Calculated properties

1. O vacancy near the interface of orthorhombic Hf0.5Zr0.5O2(100) on amorphous SiO2, 5.9 Å into the orthorhombic Hf0.5Zr0.5O2 from interface 1: HISS (remark: one site in one model; the same calculation in HSE06 missed its lab check) transition level above valence band of orthorhombic Hf0.5Zr0.5O2 (+2/+1) 4.25 eV, transition level above valence band of orthorhombic Hf0.5Zr0.5O2 (+1/0) 4.74 eV, transition level above valence band of orthorhombic Hf0.5Zr0.5O2 (0/-1) 5.80 eV, transition level above valence band of orthorhombic Hf0.5Zr0.5O2 (-1/-2) 5.95 eV
2. first intermediate in the aqueous cleavage of the Si-N bond of Si(NHSiH3)(NH2)2-NHSiH3 (a cluster model of silicon nitride) by two HF, 3 further explicit waters, etchant at 1 mol/L, its parts already together, associative path; at this point: adduct: B3LYP-D4/C-PCM Si-N distance (bond to the leaving group) 1.747 Å, Si-F distance (new bond) 1.750 Å, angle between the new bond and the bond to the leaving group 90 degrees
3. hydroxyl-terminated α-Al2O3(0001) (15.3 μ-OH/nm²), band of the O-H stretch of weakly hydrogen-bonded OH bonded to two Al (the lower in wavenumber of 2 such; one mode per cell) at the reacting site before the step O-SiMe3* + ZnEt2 → O-ZnEt* + SiMe3Et (earlier: SiMe3(NMe2) binds at O-H and loses NMe2 as HNMe2), 1.4 nm² cell: rev-vdW-DF2 mean length of the stretching bonds 0.968 Å
4. magnesium aluminium oxide spinel (#227), substitutional potassium impurity at the magnesium site (K_{Mg}): r²SCAN with HSE06 band edges + a polaron self-interaction correction (remark: such peaks were too low in GaN; this method missed its lab check on levels) emission peak if radiative (electron capture at charge 0) 3.40 eV
5. 4H-carborundum (#186), beryllium–beryllium complex (Be_{Si}–Be_{Si}), 4H polytype, charge -1, spin 1/2, on the hexagonal site of Si and the hexagonal site of Si, about C1 symmetry, nucleus: Si with 4 C at 1.87 to 1.89 Å, 1.87 Å from the atom with the most spin: PBEsol on HSE06 geometries (remark: the isotropic part lacks core polarization) isotropic ²⁹Si hyperfine coupling a 12.9 MHz, axial ²⁹Si hyperfine coupling b (A∥ = a + 2b) 0.16 MHz
6. lone H ad-atom directly on InAs(110), with no layer in between: HSE06+D3(BJ)//r²SCAN+rVV10 (remark: not checked against measurements) adsorption energy from the free atom (negative if bound) -1.715 eV
7. Al-terminated γ-TiAl(110) with subsurface interstitial S, indices of the four-atom cell, 1.5 S atoms/nm², most stable site up to 2.15 Å deep: r²SCAN+rVV10 on rescaled rev-vdW-DF2 geometries (remark: the same calculation in rev-vdW-DF2 missed its lab check on pure metals; the slab may have a lower magnetic state; metastable, as a structure with a displaced host atom lies lower) absorption energy (S taken from gaseous H2S minus H2, negative if exothermic) 0.13 eV, energy relative to S on the surface 2.41 eV
8. titanium monosilicide (#62), hafnium diffusion via vacancies, on Ti's site, paired with a vacancy of Ti, axes b < c < a: optB86b-vdW on r²SCAN geometries (remark: not checked against measurements; activation energies built on it missed their lab check) migration barrier (along [010]) 3.42 eV, upper bound on the migration barrier (in all three dimensions) 3.95 eV, top of the highest hop in which the guest moves (above the lowest guest-vacancy pair) 3.21 eV
9. Cl/θ-TaN(0001) (single adatom, clean Ta-terminated surface): RPBE (remark: not checked against measurements) adsorption energy from the free atom (negative if bound) -4.442 eV
10. amorphous 1:4:1 indium-gallium-zinc oxide, O atom (bonded to 3 Ga; 2.48 Å from the defect) at interstitial H (charge -1; as H on metal; nearest metals Ga at 1.7 Å, Ga at 1.8 Å, Ga at 2.6 Å, Zn at 2.7 Å and In at 3.1 Å): LAK on r²SCAN geometries (remark: such values missed their lab check; a learned potential made the glass; usually not the lowest form at this charge) quadrupole coupling C_Q of ¹⁷O 5.38 MHz
11. the aqueous cleavage of the Si-O bond of Si(OSiH3)2Cl-OSiH3 (a cluster model of SiO2) by water (helped by H3PO4), 3 further explicit waters, etchant at 1 mol/L, associative path: r²SCAN-D4/SMD//B3LYP-D4 (remark: this method missed its lab check; a structure keeps a stray imaginary mode) Gibbs energy of the second transition state relative to the separated reactants (2 H transfers, 25 °C) 58.1 kJ/mol
12. one In atom on suspended single-layer 1H-WSe2 with two adjacent Se2 double vacancies, each an empty column: r²SCAN+rVV10 (remark: this method missed its lab check; the highest hop lies on one face, not in the crossing) energy relative to an adatom on the pristine sheet (at the transition state for passing through) -0.65 eV
13. AlN(10-10) with coadsorbed NH2 and H, one on each first-layer Al and N atom, respectively, surface N atom (bonded to H and Al, and to Zr of the adsorbate; accepting an H bond from N, donating an H bond to N; level with the adsorbate-free surface's top heavy atom) beside the adsorbed product of the step N-H* + ZrCp(NMe2)3 → N-Zr(C5H5)(NMe2)2* + HNMe2, coverage 1.08 per nm²: HSE06 ΔSCF on r²SCAN+rVV10 geometries (remark: its lab check passed, but had no case like this; the product may have lower forms) core-level N 1s binding energy (from the vacuum level of the adsorbate-free surface, calibrated to one measured line) 399.83 eV, core-level N 1s binding-energy shift (relative to the substrate's own line) -1.11 eV
14. interstitial H in amorphous In-Ga oxide (In:Ga = 1:5), 180-atom sample no. 1: r²SCAN + transition-state theory (remark: a learned potential made the glass; not checked against measurements) ratio of the proton's diffusivity to the deuteron's (at 100 °C) 2.8, ratio of the proton's diffusivity to the deuteron's (at 200 °C) 2.2, ratio of the proton's diffusivity to the deuteron's (at 300 °C) 1.8, ratio of the proton's diffusivity to the deuteron's (at 400 °C) 1.7
15. the reaction HCOOH* → COOH* + H* on Rh(111) precovered with 1.3 (Cp) per nm², 1.57 nm² cell: harmonic transition-state theory on rev-vdW-DF2 (remark: this method missed its lab check on clean surfaces' barriers; any barrier to entering the layer is left out) log10 of the reaction probability per collision from the gas (300 °C, if the layer doesn't block it) -0.6
16. Si(111), with one F on each top Si atom, recoil ejection of Si from the surface, kick along the outward normal to the Si atom, which has 4 Si-Si bonds to the surface and lies 2.36 Å below the highest atom, 1.15 nm² cell at 0 K, one trajectory after a recoil of 13.01 eV: r²SCAN molecular dynamics rise of the Si (at 54.51 fs) 3.56 Å, rise of the Si (at 66.34 fs) 4.00 Å, rise of the Si (at 84.5 fs) 4.52 Å, rise of the Si (at 110.65 fs) 5.00 Å
17. amorphous Ga-Zn oxide (Ga:Zn = 2:1), Ga atom (bonded to 4 O at 1.81 to 1.86 Å), defect-free, quenched sample 6: HSE06 on r²SCAN geometries (remark: such values missed their lab check; a learned potential made the glass) quadrupole coupling C_Q of ⁷¹Ga 19.0 MHz
18. an O vacancy holding one H in amorphous In-Ge oxide (In:Ge = 5:1), mean over sites, Fermi level at the conduction band minimum, against ½O2 and ½H2: HISS (remark: a learned potential made the glass; not checked against measurements) formation energy (charge +1) 3.38 eV
19. TS2 (AlCl2(H2O)-NH2 + HCl, Al–N cleavage, AlN cluster model, aq.), 3 further explicit waters, etchant at 1 mol/L, its parts already together, a path on which the metal first binds the new group; at this point: Al-N breaks and H transfer: ωB97M-V/SMD//B3LYP-D4 Al-N Wiberg bond order (bond to the leaving group) 0.11, intrinsic atomic orbital charge on the central Al 1.06 e, intrinsic atomic orbital charge on the leaving N -0.83 e
20. fragmentation of adsorbed SiBr2CH3 into CH3 and SiBr2 adspecies on Si-terminated Mo5Si3(110): rev-vdW-DF2 C-Si distance in the transition state (breaking bond) 2.18 Å, magnitude of the transition state's imaginary frequency (rigid slab) 258 cm-1, net Bader charge on the adsorbate in the transition state -0.43 e, zero-point correction to the forward barrier -0.05 eV
21. low-density amorphous InGaZnO4 (4.75 g/cm³), O atom (neighbours Ga at 1.83 Å (which has 4 O), Zn at 1.90 Å (3 O), In at 2.10 Å (5 O); 2.88 Å from the defect) at an O vacancy (charge +2; the missing O was bonded to 2 Ga and 1 Zn; nearest metals Ga at 2.5 Å, Ga at 2.9 Å, Zn at 3.0 Å, Ga at 3.6 Å and In at 3.8 Å), 1 eV broadening, energy scale calibrated to ZnO's measured peak: r²SCAN with half a core hole (remark: such values missed their lab check; a learned potential made the glass) onset of the O K-edge absorption (where the cross-section reaches 0.25 Mb) 532.44 eV, centroid of the O K-edge absorption (over 528 to 548 eV) 538.83 eV, peak energy of the O K-edge absorption (1st of 4 peaks) 534.6 eV, peak energy of the O K-edge absorption (2nd of 4 peaks) 539.3 eV, peak energy of the O K-edge absorption (3rd of 4 peaks) 543.2 eV, peak energy of the O K-edge absorption (4th of 4 peaks) 546.7 eV
22. AbbA/CaB-stacked PtSSe over GaS (S, Pt and Se planes from the bottom up), sites lettered from the bottom, anions in capitals, strained to a common lattice: optB86b-vdW (remark: not checked against measurements) valence band maximum relative to the vacuum above -5.356 eV, conduction band minimum relative to the vacuum above -4.234 eV
23. Ru(acac)2(CO)2 adsorbed on Ru(0001) precovered with 5.0 O per nm², 1.59 nm² cell, acac: acetylacetonate: r²SCAN+rVV10//rev-vdW-DF2 (remark: the same calculation in rev-vdW-DF2 missed its lab check on clean surfaces) adsorption energy (negative if bound) -3.31 eV, change in adsorption energy from the clean surface (positive if weaker) 0.39 eV
24. amorphous In-Zn oxide (In:Zn = 1:2), O atom (bonded to 1 In and 3 Zn; 3.47 Å from the defect) at interstitial H (charge -1; as a hydroxyl; nearest metals Zn at 2.4 Å, Zn at 2.4 Å, In at 2.6 Å, In at 2.7 Å and Zn at 2.7 Å): HSE06 on r²SCAN geometries (remark: such values missed their lab check; a learned potential made the glass; it may ionize in a larger cell; metals trap two of the electrons, and in HSE06 such forms are almost never as stable as charge +1; includes a lasting rearrangement of the glass) quadrupole coupling C_Q of ¹⁷O -3.01 MHz
25. amorphous In-Zn oxide (In:Zn = 1:5), In atom (with a share of the trapped electrons; neighbours O at 2.16, 2.18, 2.18 and 2.29 Å; nearest metal Zn at 2.65 Å; 2.1 Å from the defect) at an O vacancy holding one H (charge -1; as H on metal; the missing O was bonded to 1 In and 3 Zn; nearest metals Zn at 1.6 Å, Zn at 1.9 Å, In at 2.1 Å, Zn at 2.5 Å and Zn at 3.1 Å): DFT-r2SCAN (remark: such values missed their lab check, which had only other elements; a learned potential made the glass; it may ionize in a larger cell; metals trap two of the electrons, and in HSE06 such forms are almost never as stable as charge +1) quadrupole coupling C_Q of ¹¹⁵In -193 MHz, field-gradient asymmetry η 0.31
26. transition state in the aqueous cleavage of the Sc-O bond of Sc(OH)2(H2O)-OSi(OH)3 (a cluster model of a silicate of Sc) by water, 3 further explicit waters, in pure water, hydrolysis; at this point: Sc-O breaks: B3LYP-D4/C-PCM Sc-O distance (bond to the leaving group) 3.061 Å, magnitude of the imaginary frequency 64 cm-1
27. reaction Rh(acac)3* → Rh(CH3C(O)CC(CH3)O)(acac)2* + H* on Al/Rh-terminated RhAl(110), acac: acetylacetonate: harmonic transition-state theory on rev-vdW-DF2 (remark: this method missed its lab check on barriers; the barrier may be far too high, as the path may not begin at the reactant's lowest pose) log10 of the forward rate constant in s⁻¹ (200 °C) 1.8, log10 of the forward rate constant in s⁻¹ (300 °C) 3.8, log10 of the forward rate constant in s⁻¹ (400 °C) 5.3
28. moly disilicide (#139), interstitial hydrogen diffusion, at the highest saddle for diffusion within the (001) plane, H next to 2 Si and 1 Mo: DFT-r2SCAN Bader charge of H -0.77 e, Bader volume of H 4.3 Å³
29. HBr on fluorinated wurtzite ZnO(0001) (5.6 bridging F/nm²), coverage 0.92 per nm², reacted: split into Br (on Zn) and H (on O), 1 Br-H bond opened: r²SCAN+rVV10 (remark: not checked against measurements; the slab has an unscreened polarization field) reactive adsorption energy from the gas (negative if exothermic) -1.69 eV
30. rutile germanium(IV) oxide (#136), substitutional nitrogen impurity at the oxygen site (N_{O}), net spin 1 μB at charge +2 and 0 μB at charge +1, in a metastable form at charge +2: HISS (remark: one charge is never the lowest (negative U); this method missed its lab check) transition level above valence band (+2/+1) 1.34 eV, transition level below conduction band (+2/+1) 3.70 eV
31. ordered AlSb0.125As0.875 (#216), potassium interstitial (K_{i}), an ordered alloy, with the pure elements as reservoirs: DFT-HSE06 (remark: a lower state may be missing; not checked against measurements) formation energy with Fermi level in mid gap 2.47 eV, most stable charge with Fermi level in mid gap 1 e, formation energy with Fermi level at valence band top (charge +1) 1.64 eV
32. amorphous 2:1:2 indium-gallium-zinc oxide, In atom (bonded to 6 O; 3.77 Å from the defect) at an O vacancy (charge 0; the missing O was bonded to 2 Ga and 1 Zn; nearest metals Ga at 1.3 Å, Zn at 1.9 Å, Ga at 2.7 Å, Zn at 2.8 Å and In at 3.4 Å): DFT-r2SCAN (remark: not checked against measurements; a learned potential made the glass; includes a lasting rearrangement of the glass; with the core hole its sign may differ) initial-state In 1s binding-energy shift (relative to its element's mean in the defect-free film) -0.14 eV, initial-state In 1s binding-energy shift (relative to the same atom without the defect) 0.51 eV